Computed values

r²SCAN+rVV10 predicts that the band of the Si-H stretch of SiH bonded to three Si (3 modes per cell) beside the reacting site before the step SiHCl3(g) → SiHCl2* + Cl* (at two bonded surface atoms (bare Si and bare Si)) on Si(110) slab with H atoms on the remaining surface sites (computational cell 1.3 nm² in area) has a harmonic vibrational frequency of the band's lowest mode of 2134 cm^-1 and a position of the band's highest-lying mode in the harmonic approximation of 2157 cm^-1. r²SCAN on HSE06 geometries predicts that the lithium–magnesium complex (Li(Zn)–Mg(Zn)) in indium gallium zinc oxide (InGaZnO4) (P2/m) (Ga and Zn ordered in rows, charge 0, spin 1/2, about C1 symmetry, nucleus: Mg with 5 O at 1.97 to 2.17 Å, part of the defect, 4.1 Å from the atom with the most spin) (remark: the isotropic part lacks core polarization) has an isotropic HFCC of magnesium-25 of 0.21 MHz and a ²⁵Mg axial hyperfine parameter b (A∥ = a + 2b) of -0.07 MHz. rev-vdW-DF2 predicts that an ordered monolayer of the sulfonic acid C8H18O3S (R-SO3H → RSO3* + H*, R = octyl, H* on a surface anion) on bare rutile SnO2(110) (2.33 molecules per nm², 1 per cell) (remark: not checked against measurements; sensitive to the slab's thickness) has a per-molecule reaction energy ΔEr (from the uncoated surface and gaseous reactant, ΔEr < 0 favorable) of -3.46 eV and an area-normalised energy of reaction between the uncoated substrate and the vapour (negative when exothermic) of -8.1 eV/nm². PBEsol ΔSCF on r²SCAN+rVV10 geometries gives a C atom (in C16H41HfN4; bonded to 2 H, N and C; C-N 1.48 Å, C-C 1.52 Å; one of 3 alike) of reacted Hf(NEt2)4 (turned into C16H41HfN4 (with H from the slab, on O)) on hydroxylated monoclinic HfO2 (-111) facet with 2.3 terminal OH and 2.3 μ-OH groups per nm² (0.57 nm⁻² coverage) (remark: not checked against measurements; other products may be lower) a core-level C 1s binding-energy shift (relative to C bonded to 2 H, N and C in gaseous Hf(NEt2)4, a mean over 8 such atoms) of -0.15 eV. HSE06 (partly with r²SCAN force constants) + T-matrix and Boltzmann transport gives an argon interstitial in carbon (C) (Fd-3m) (uncharged defects, concentration 1×10^20 cm^-3) (remark: the same calculation in r2SCAN missed its lab check; from a small supercell, whose images affect the defect strongly) a κL at 200 K of 1300 W/(m K), a κL at 400 K of 526 W/(m K) and a κL at 600 K of 431 W/(m K). optB88-vdW//rev-vdW-DF2 predicts that atomic bromine adsorbed on the Al-terminated (110) surface of Al3Ta with 17.9 preadsorbed tantalum atoms per nm² (slab area 1.4 × 10⁻¹⁴ cm² per cell) (remark: the same calculation in rev-vdW-DF2 missed its lab check on clean surfaces) has an adsorption energy (negative values indicate binding) of -4.70 eV and an E_ads − E_ads(clean surface), positive if weaker of -1.27 eV. DFT-HSE06 gives Li on Ga's site next to Ti on Ga's site in beta-Ga2O3 (C2/m) (charge +2, spin 3/2, on the Ga site with 4 O at a mean 1.84 Å and the Ga site with 6 O at a mean 2.00 Å, about Cs symmetry, nucleus: O with 1 Li at 1.89 Å and 2 Ga at 1.89 to 2.01 Å, 2.99 Å from the atom with the most spin, mean of 2 alike) (remark: the ground state is unsure) a ¹⁷O A_iso of -20.3 MHz, a ¹⁷O anisotropic HFCC A_aniso (A∥ = A_iso + 2A_aniso) of -41.5 MHz, an e²qQ/h for ¹⁷O of -12.2 MHz, a quadrupole asymmetry parameter of 0.52, a local spin population from Voronoi analysis of 0.815 electrons and a l = 0 projected spin population in the atom's PAW sphere of 0.013 electrons. harmonic transition-state theory on r²SCAN+rVV10//rev-vdW-DF2 gives the dissociation step *CHCC → *CH + *C2 on the (0001) facet of Ti5Si3 terminated by both Si and Ti (remark: the same calculation in rev-vdW-DF2 missed its lab check on barriers; run without spin, with rev-vdW-DF2's change with spin added; the program warned about an electronic state; an adsorbed atom has sunk below the surface) a log10 of the backward rate constant in site⁻¹ s⁻¹ at 300 °C and unit coverages of -15.6. G0W0@ωB97X-D3(BJ)//ωB97X-D3(BJ) gives gaseous RhO2 (name: rhodium dioxide) (remark: not checked against measurements) an ionisation energy of occupied level 7, counted from the highest, degenerate levels grouped of 13.3 eV, an ionisation energy of occupied level 8, counted from the highest, degenerate levels grouped of 15.5 eV, an ionisation energy of occupied level 9, counted from the highest, degenerate levels grouped of 15.6 eV, an ionisation energy of occupied level 10, counted from the highest, degenerate levels grouped of 15.8 eV, an ionisation energy of occupied level 11, counted from the highest, degenerate levels grouped of 16.1 eV and an ionisation energy of occupied level 12, counted from the highest, degenerate levels grouped of 16.8 eV. ωB97M-V/SMD//B3LYP-D4 gives the aqueous cleavage of the Si-O bond of SiF3-OSi(OH)3 (a cluster model of SiO2) by HF2⁻ (6 further explicit waters, etchant at 1 mol/L, associative path) (remark: this method missed its lab check; in ωB97M-V/SMD it lies below a neighboring minimum, so is no barrier from that side) a free energy of the third activated complex (H transfer) relative to the sum of the individual reactant free energies at 25 °C of -45.5 kJ/mol. harmonic transition-state theory on RPBE//rev-vdW-DF2 predicts that the reaction CH3OH* + O* → CH3O* + OH* on Ru(10-15) precovered with 8.9 O per nm² (1.35 nm² cell) (remark: the layer rearranges into a higher form than its reference, and a lower one may exist; the search may have missed a lower arrangement of the layer) has a log10 of the backward rate constant in site⁻¹ s⁻¹ at 300 °C and unit coverages of 9.6. HISS gives As on Si's site with added H near the interface of SiO2 on Si0.75Ge0.25(001) strained to Si (z = 3.5 Å into Si0.75Ge0.25, with z = 0 at interface 1) (remark: one site in one model; the passivant doesn't stay bonded at the defect; its depth differs with its charge; not checked against measurements) an E_bind(H) (isolated-atom reference, exothermic positive, EF at midgap of Si0.75Ge0.25) of 1.12 eV and an energy cost of removing the bound H as a free atom with EF at the conduction band edge of Si0.75Ge0.25 of 1.71 eV. HSE06-D3(BJ)//r²SCAN+rVV10 predicts that the reaction CoCl2* + CO(g) → CoCl2(CO)* at a top Co atom (originally bonded to 5 O) on pristine CoO(100) surface (periodic surface cell, 1.42 nm² in area) (remark: not checked against measurements; a state may be metastable; another spin state is close in energy; its electronic state is in doubt) has a ligand-uptake reaction energy of 0.99 eV. r²SCAN on HSE06 geometries gives As on Ga's site next to a vacancy of Ga in zinc-blende GaAs (F-43m) (charge -2, spin 1/2, about Cs symmetry, nucleus: As with 3 Ga at 2.43 to 2.44 Å, 7.84 Å from the atom with the most spin) a local spin population from Voronoi analysis of 0.018 electrons. ωB97M-V//ωB97X-D3(BJ) gives the gas-phase oxidative addition Rh(C2H4)2(acac) + PH3 → RhH(C2H4)2(acac)(PH2) (acac: acetylacetonate) (remark: this method missed its lab check on activation energies) a H(TS) − H(separated reactants) at 298 K on the singlet (S = 0) surface of 55.6 kJ/mol. DFT-r2SCAN gives an O atom (bonded to 2 Ga and 1 Zn; 3.39 Å from the defect) at an O vacancy holding one H (charge +1; as H on metal; the missing O was bonded to 3 Ga and 1 Zn; nearest metals Ga at 1.7 Å, Ga at 2.1 Å, Ga at 2.3 Å, Zn at 2.8 Å and Ga at 3.5 Å) in a-GaZnO (Ga:Zn = 5:1) (remark: not checked against measurements; a learned potential made the glass; without the cell's charged background, about 0.2 eV higher per unit of positive charge; with the core hole its sign may differ) an O 1s binding energy shift in the initial-state approximation, relative to the O mean in the pristine film of 0.22 eV and an initial-state chemical shift of the O 1s XPS binding energy from the same atom's defect-free value of 0.32 eV.